According to HSEsol, Ti2Ni3 in C2/m, no. 12 (remark: doubtful: it relaxed to a cell whose proportions differ from the given one's by over 8%) has a density of states within about 0.2 eV of the Fermi level of 0.412 states/eV per atom.

At the PBEsol level, CoPtW2P4 in P-3m1, no. 164 shows a density of states within about 0.2 eV of the Fermi level of 0.308 states/eV per atom, a shear modulus (Hill average) of 108.3 GPa, a Young's modulus (Hill average) of 281.4 GPa, an elastic constant C11 of 331.0 GPa, an elastic constant C12 of 161.9 GPa and an elastic constant C13 of 180.5 GPa.

According to SCAN, FeCo2PdN in P4/mmm, no. 123 (+1.12% shear strain between [110] and [001]) has a density of states within about 0.2 eV of the Fermi level of 0.555 states/eV per atom, a spin polarisation near the Fermi level of -74.88 % and a largest spin moment on one atom of 3.027 μB.

According to PBEsol, SrZn2In in F-43m, no. 216 (on the lattice of SrMg2In) has a density of states within about 0.2 eV of the Fermi level of 0.491 states/eV per atom, a Drude plasma energy (mean over directions) of 6.001 eV and a resistivity times mean free path, ρλ (mean over directions) of 12.79 10⁻¹⁶ Ω m².